Simulation summary

Compound, System, Method, Largest long-lived local moment of the paramagnet along a single axis from dynamical mean-field theory [μB], Largest equal-time local moment ⟨m_z²⟩^(1/2) from dynamical mean-field theory (DMFT) [μB]
scheelite-type YCrO₄, "double counting: following, kelvin: 600", "PBEsol+DMFT at 600 K, paramagnetic", 1.0, 1.80